Formula; Case; Method; Remark; Result
amorphous oxide with a metal composition of In:Ga:Zn = 1:1:2; "O atom (neighbours Zn at 1.92 Å (which has 4 O), Zn at 2.01 Å (3 O), Zn at 2.07 Å (4 O), Zn at 2.14 Å (4 O); 2.5 Å from the defect) at an O vacancy holding one H (charge +1; as H on metal; the missing O was bonded to 1 In and 3 Zn; nearest metals Zn at 1.8 Å, In at 2.1 Å, Zn at 2.3 Å, Zn at 2.5 Å and Zn at 3.6 Å)"; r2SCAN; "such values missed their lab check; a learned potential made the glass; the sign means little, as η is near 1"; "¹⁷O quadrupole coupling C_Q (eQV_zz/h) 1.75 MHz; asymmetry parameter η of the electric field gradient tensor 0.94"
InGaZnO4 in a low-density amorphous state at 5.53 g/cm³; "O atom (bonded to 2 In and 2 Zn; 3.39 Å from the defect) at an O vacancy (charge 0; the missing O was bonded to 2 In and 1 Ga; nearest metals In at 1.9 Å, In at 2.0 Å, Ga at 2.9 Å, Zn at 3.9 Å and Zn at 4.0 Å)"; HSE06 on r2SCAN geometries; "such values missed their lab check; a learned potential made the glass"; ¹⁷O quadrupole coupling C_Q (eQV_zz/h) 3.04 MHz
amorphous oxide with a metal composition of In:Ga:Zn = 5:1:3; "O atom (bonded to 3 In and 1 Zn; 3.73 Å from the defect) at interstitial H (charge -1; as H on metal; nearest metals Zn at 1.7 Å, In at 1.7 Å, Zn at 2.5 Å, In at 3.1 Å and In at 3.3 Å)"; LAK on r2SCAN geometries; "such values missed their lab check; a learned potential made the glass; usually not the lowest form at this charge"; ¹⁷O quadrupole coupling C_Q (eQV_zz/h) 2.93 MHz
amorphous In-Ga-Zn oxide (In:Ga:Zn = 2:1:1); "O atom (bonded to 2 In, 1 Ga and 1 Zn; 2.90 Å from the defect) at an O vacancy (charge 0; the missing O was bonded to 2 In and 1 Ga; nearest metals Ga at 1.6 Å, In at 1.9 Å, In at 2.6 Å, Zn at 2.7 Å and Zn at 2.9 Å)"; r2SCAN; "such values missed their lab check; a learned potential made the glass"; "¹⁷O quadrupole coupling C_Q (eQV_zz/h) 3.71 MHz; asymmetry parameter η of the electric field gradient tensor 0.74"
amorphous oxide with a metal composition of In:Ga:Zn = 1:3:2; O atom (bonded to 3 Ga and 1 Zn at 1.93 to 2.09 Å), sample 2, generated by quenching, no defect introduced; r2SCAN with semicore states; "such values missed their lab check; a learned potential made the glass; the sign means little, as η is near 1"; ¹⁷O quadrupole coupling C_Q (eQV_zz/h) 1.64 MHz
In-Ga-O in the amorphous phase (In:Ga at. ratio 1:5); "O atom (neighbours Ga at 1.82 Å (which has 4 O), Ga at 1.88 Å (4 O), Ga at 2.04 Å (4 O); 2.3 Å from the defect) at an O vacancy (charge 0; the missing O was bonded to 3 Ga; nearest metals Ga at 1.5 Å, Ga at 1.6 Å, Ga at 2.2 Å, Ga at 3.5 Å and Ga at 3.9 Å)"; HSE06 on r2SCAN geometries; "such values missed their lab check; a learned potential made the glass; the sign means little, as η is near 1"; "¹⁷O quadrupole coupling C_Q (eQV_zz/h) -5.23 MHz; asymmetry parameter η of the electric field gradient tensor 1"
amorphous oxide with a metal composition of In:Ga:Zn = 4:1:1; "O atom (bonded to 3 In and 1 Zn; 2.91 Å from the defect) at interstitial H (charge -1; as H on metal; nearest metals In at 1.9 Å, Zn at 2.0 Å, In at 2.0 Å, Ga at 3.2 Å and In at 3.5 Å)"; LAK on r2SCAN geometries; "such values missed their lab check; a learned potential made the glass; usually not the lowest form at this charge"; ¹⁷O quadrupole coupling C_Q (eQV_zz/h) 2.90 MHz
amorphous In-Ga-Zn oxide (In:Ga:Zn = 4:2:3); O atom (bonded to 1 In and 2 Ga at 1.87 to 2.09 Å), defect-free, quenched sample 4; LAK on r2SCAN geometries; "such values missed their lab check; a learned potential made the glass"; ¹⁷O quadrupole coupling C_Q (eQV_zz/h) 4.00 MHz
Ga-Zn-O in the amorphous phase (Ga:Zn at. ratio 2:1); "O atom (bonded to 3 Ga; 3.22 Å from the defect) at an O vacancy (charge +2; the missing O was bonded to 2 Ga and 1 Zn; nearest metals Zn at 2.6 Å, Ga at 2.9 Å, Ga at 3.0 Å, Ga at 3.1 Å and Ga at 3.2 Å)"; HSE06 on r2SCAN geometries; "such values missed their lab check; a learned potential made the glass"; ¹⁷O quadrupole coupling C_Q (eQV_zz/h) 5.99 MHz
amorphous oxide with a metal composition of In:Ga:Zn = 3:1:2; "O atom (bonded to 2 In and 1 Zn; 2.79 Å from the defect) at an O vacancy holding one H (charge +1; as H on metal; the missing O was bonded to 1 In and 3 Zn; nearest metals Zn at 2.0 Å, In at 2.1 Å, Zn at 2.4 Å, Zn at 2.5 Å and Zn at 3.4 Å)"; r2SCAN; "such values missed their lab check; a learned potential made the glass"; "¹⁷O quadrupole coupling C_Q (eQV_zz/h) 4.61 MHz; asymmetry parameter η of the electric field gradient tensor 0.47"
amorphous oxide with a metal composition of In:Ga:Zn = 10:1:1; "O atom (bonded to 4 In; 2.63 Å from the defect) at an O vacancy holding two H (charge 0; as two H on metals; the missing O was bonded to 4 In; nearest metals In at 2.1 Å, In at 2.2 Å, In at 2.3 Å, In at 2.3 Å and In at 3.4 Å)"; LAK on r2SCAN geometries; "such values missed their lab check; a learned potential made the glass"; ¹⁷O quadrupole coupling C_Q (eQV_zz/h) -0.97 MHz
amorphous oxide with a metal composition of In:Ga:Zn = 2:1:2; "O atom (bonded to 1 Ga and 2 Zn; to 1 In and 2 Zn without the defect; 2.68 Å from the defect) at interstitial H (charge -1; as a hydroxyl; nearest metals Ga at 2.5 Å, Ga at 2.6 Å, Zn at 2.7 Å, Zn at 2.7 Å and Zn at 3.0 Å)"; HSE06 on r2SCAN geometries; "such values missed their lab check; a learned potential made the glass; it may ionize in a larger cell; metals trap two of the electrons, and in HSE06 such forms are almost never as stable as charge +1; includes a lasting rearrangement of the glass"; ¹⁷O quadrupole coupling C_Q (eQV_zz/h) 4.66 MHz
amorphous oxide with a metal composition of In:Ga:Zn = 1:2:1; "O atom (bonded to 4 Ga; to 3 Ga without the defect; 2.60 Å from the defect) at interstitial H (charge -1; as H on metal; nearest metals Zn at 1.7 Å, Ga at 1.9 Å, Ga at 2.5 Å, Ga at 2.8 Å and Zn at 3.1 Å)"; LAK on r2SCAN geometries; "such values missed their lab check; a learned potential made the glass; usually not the lowest form at this charge; includes a lasting rearrangement of the glass"; ¹⁷O quadrupole coupling C_Q (eQV_zz/h) 4.30 MHz
Ga-Zn-O in the amorphous phase (Ga:Zn at. ratio 5:1); "O atom (bonded to 3 Ga; to 2 Ga and 1 Zn without the defect; 3.54 Å from the defect) at interstitial H (charge +1; as a hydroxyl; nearest metals Ga at 2.3 Å, Ga at 2.4 Å, Ga at 2.5 Å, Ga at 2.5 Å and Ga at 3.1 Å)"; LAK on r2SCAN geometries; "such values missed their lab check; a learned potential made the glass"; ¹⁷O quadrupole coupling C_Q (eQV_zz/h) 4.43 MHz
Ga-Zn-O in the amorphous phase (Ga:Zn at. ratio 1:5); "O atom (bonded to 1 Ga and 2 Zn; 2.83 Å from the defect) at interstitial H (charge -1; as H on metal; nearest metals Zn at 1.7 Å, Zn at 1.8 Å, Zn at 2.6 Å, Zn at 3.3 Å and Zn at 3.3 Å)"; LAK on r2SCAN geometries; "such values missed their lab check; a learned potential made the glass; usually not the lowest form at this charge"; ¹⁷O quadrupole coupling C_Q (eQV_zz/h) -4.30 MHz
amorphous oxide with a metal composition of In:Ga:Zn = 3:2:1; "O atom (bonded to 2 Ga; 3.73 Å from the defect) at an O vacancy holding one H (charge +1; as H on metal; the missing O was bonded to 2 In, 1 Ga and 1 Zn; nearest metals Ga at 1.9 Å, Zn at 2.5 Å, In at 2.7 Å, In at 3.1 Å and In at 3.6 Å)"; HSE06 on r2SCAN geometries; "such values missed their lab check; a learned potential made the glass"; ¹⁷O quadrupole coupling C_Q (eQV_zz/h) 5.66 MHz